First-principles data

According to PET-OMat-S (machine-learned potential), Zr4Ga2S (space group C2/m) has a volume of 20 Å³ per atom. At the HSE06 level, Nb$_4$WCr$_3$N$_4$ (space group Amm2) shows a density of states within about 0.4 eV of the Fermi level of 0.270 states/eV per atom. In the lab, YbFe2O4 (R-3m) shows an optical gap of 0.1 eV (approximate, linear extrapolation of absorption coefficient, ~50 nm film on YSZ (111), optical absorption edge extrapolation). At the PBEsol+SOC level, YbFe$_2$O$_4$ (space group R$\bar{3}$m) (remark: 4f levels left out) shows a theoretical band gap of 0.0 eV. At the r2SCAN level, SiGe$_7$ (space group Cm) shows a theoretical band gap of 0.2 eV. According to rSCAN, Ga$_2$GeN (space group P6$_3$/mmc) (at 9 GPa) has a density of states within about 0.2 eV of the Fermi level of 0.286 states/eV per atom. According to HSE06, TaSiGe (space group P3112) (-0.8% uniaxial strain along [0001]) has a volume of 15 Å³ per atom. According to PBEsol, PuOs$_2$Ge$_2$ (space group I4/mmm) (remark: without LO-TO splitting) has a highest zone-center phonon of 274 cm⁻¹. At the r2SCAN level, Bi$_2$TeO$_6$ (space group Aea2) (+0.75% biaxial strain in the (001) plane) shows a hole mass (harmonic mean over directions) of 2.943 m_e, an energy relative to the unstrained cell of 0.835 meV/atom and a mean in-plane stress, positive in tension of 1.702 GPa.